Simulation summary

formula & system & theory & remark & result \\
\hline
amorphous HfO$_{2}$ with 6.7×10¹⁴ OH/cm² & reaction [C4H10O3Si]H* + HfCl4 → [C4H10O3Si]HfCl3* + HCl at a full inhibitor layer of butyltrihydroxysilane (bound by Si(nBu)(OH)3 + OH* → SiC4H11O3* + H2O; 4.2 per nm²), less one molecule per cell,, 1.19 nm² cell & r2SCAN+rVV10 & an unconfirmed saddle; one patch of a glass that a learned potential made; the reference layer relaxed to a lower form & reacting H–Cl bond distance at the saddle point 1.42 Å; reacting Hf–O bond distance at the saddle point 2.00 Å; reacting O–H bond distance at the saddle point 1.41 Å; reacting Hf–Cl bond distance at the saddle point 2.82 Å \\
w-CoO(0001) with a bridging OH density of 5.7 × 10¹⁴ cm⁻² (Co native oxide model) & reaction O-H* + MoO2Cl2 → O-MoO2Cl* + HCl at a full inhibitor layer of butylphosphonic acid (bound by BuPO3H2 → PC4H10O3* + H*; 2.8 per nm²), 1.40 nm² cell & r2SCAN+rVV10 & an unconfirmed saddle; its electronic state is in doubt & reacting H–Cl bond distance at the saddle point 1.77 Å; reacting Mo–O bond distance at the saddle point 2.14 Å; reacting O–H bond distance at the saddle point 1.04 Å; reacting Mo–Cl bond distance at the saddle point 3.46 Å \\
amorphous SiO2 with 4.1 OH per nm² & reaction O-H* + MoO2Cl2 → O-MoO2Cl* + HCl at a full inhibitor layer of (dimethylamino)dimethyl(3,3,3-trifluoropropyl)silane (bound by SiMe2(C2H4CF3)(NMe2) + H* → SiC5H10F3* + C2H7N; 2.1 per nm²), 1.45 nm² cell & r2SCAN+rVV10 & an unconfirmed saddle; one patch of a glass that a learned potential made; the slab has a lower form & reacting H–Cl bond distance at the saddle point 1.34 Å; reacting Mo–O bond distance at the saddle point 1.92 Å; shortest reacting O–H bond distance in the transition-state structure, of 3 0.98 Å; longest of 3 reacting O–H distances in the TS geometry 1.70 Å; reacting Mo–Cl bond distance at the saddle point 3.10 Å \\